Simulation summary

LiAl3 in I4/mmm was studied in MACE-MPA-0 (machine-learned potential), where its bulk modulus B0 equals 61 GPa. Within DFT-PBEsol, HfSnO4 in Cmmm is found to have a bulk modulus B0 of 209 GPa.